Relaxed structures from a DFT study of Al on Ti's site next to interstitial H in SrTiO3 (I4/mcm)

They can include metastable forms, forms that only their symmetry keeps from distorting, and reference structures, such as a clean host or a free molecule. Many lattices were held, and may come from another functional. Learned potentials proposed many of the starting structures, and made any amorphous part.

A supercell with the defect (1 Al, 1 H, 78 O, 26 Sr and 25 Ti atoms), relaxed in r2SCAN:
131
Lattice="11.0356 -5.5178 0 8.2767 8.2767 3.913 -2.7588 2.759 11.7386" pbc="T T T"
O 8.214 -2.646 1.939
O 11.137 -0.059 1.949
O 2.727 2.821 1.948
H 10.488 -4.951 1.981
Sr 11.121 -2.629 1.981
O 5.626 -0.095 1.952
Sr 2.794 0.02 1.978
Sr 8.305 -0.009 1.973
Sr 5.533 2.757 1.976
O 9.714 -4.182 3.614
O 4.17 1.361 3.803
O 9.682 1.366 3.814
O 15.2 1.368 3.814
O 9.659 6.904 3.781
Ti 8.321 -2.781 3.934
O 4.183 -1.392 3.915
O 9.715 -1.401 3.906
Ti 5.553 -0.006 3.946
Ti 11.059 0.017 3.948
O 1.399 1.376 3.889
O 6.93 1.379 3.886
O 12.439 1.389 3.886
Ti 2.817 2.779 3.944
Ti 8.294 2.766 3.938
Ti 13.785 2.786 3.934
O 4.184 4.12 3.913
O 9.701 4.128 3.918
O 15.223 4.119 3.919
Ti 5.589 5.584 3.932
O 6.943 6.917 3.864
O 6.954 -1.388 4.037
O 12.463 -1.37 4.001
O 6.944 4.141 4.005
O 12.457 4.15 4.019
Ti 11.005 5.573 3.959
O 8.444 -2.905 5.834
O 8.408 8.164 5.754
Sr 11.083 -2.726 5.909
Sr 2.824 0.009 5.908
Sr 8.306 -0.006 5.887
Sr 13.828 -0.003 5.881
O 5.486 0.088 5.863
O 11.017 0.08 5.861
O 2.86 2.669 5.864
O 8.37 2.679 5.864
O 13.876 2.673 5.863
Sr 16.444 2.712 5.882
Sr 5.548 2.773 5.883
Sr 11.056 2.769 5.888
Sr 8.284 5.523 5.889
Sr 13.825 5.518 5.882
O 5.501 5.596 5.861
O 10.988 5.616 5.865
O 6.937 -1.398 7.671
O 1.415 4.134 7.719
O 6.927 4.128 7.722
O 12.44 4.137 7.711
O 9.688 -1.371 7.793
O 1.428 1.366 7.828
O 6.949 1.365 7.835
O 12.457 1.374 7.833
Ti 8.305 2.756 7.848
O 4.173 4.14 7.802
O 15.212 4.13 7.796
O 9.682 4.153 7.804
O 6.952 6.891 7.825
Ti 8.296 -2.775 7.882
Ti 5.559 -0.007 7.863
Ti 11.059 -0.006 7.856
O 4.193 1.382 7.938
O 9.705 1.393 7.918
O 15.212 1.382 7.914
Ti 13.805 2.75 7.86
Ti 2.796 2.76 7.861
Ti 5.555 5.518 7.858
Ti 11.071 5.512 7.862
O 9.689 6.92 7.926
Ti 8.33 8.279 7.976
O 8.229 -2.662 9.78
O 5.655 -0.115 9.778
O 11.132 -0.076 9.771
Sr 2.804 0.001 9.826
Sr 8.315 -0.01 9.81
Sr 5.551 2.741 9.815
Sr 11.057 2.74 9.817
Sr 0.034 2.765 9.811
O 2.729 2.841 9.773
O 8.256 2.837 9.776
O 13.764 2.841 9.772
O 5.617 5.442 9.775
O 11.138 5.44 9.77
Sr 2.776 5.504 9.815
Sr 8.301 5.494 9.818
Sr 13.83 5.508 9.806
Sr 5.512 8.262 9.823
O 8.202 8.406 9.784
O 4.165 1.367 11.608
O 9.68 1.37 11.646
Al -2.714 2.743 11.636
O 4.167 6.888 11.631
O 9.683 6.897 11.602
O 9.685 -1.414 11.709
O 1.399 1.389 11.719
O 6.933 1.383 11.725
O 12.441 1.39 11.714
O 4.189 4.127 11.743
O 9.703 4.135 11.733
O 15.227 4.128 11.732
O 6.932 6.907 11.718
O 12.447 6.906 11.72
Ti 5.614 -0.065 11.795
Ti 11.023 -0.073 11.763
Ti 2.816 2.722 11.768
Ti 13.792 2.731 11.768
Ti 8.312 2.761 11.759
O 1.426 4.148 11.834
O 6.945 4.148 11.825
O 12.46 4.154 11.834
Ti 5.542 5.513 11.768
Ti 11.062 5.524 11.766
Ti 8.307 8.279 11.826
O 6.977 -1.406 11.904
O 6.953 9.665 11.877
O 13.888 2.677 13.684
Sr 11.08 2.756 13.719
Sr 8.294 5.515 13.727
Sr 13.824 5.508 13.72
O 5.498 5.596 13.687
O 10.997 5.605 13.684
O 8.394 8.182 13.697
Sr 5.526 8.278 13.714
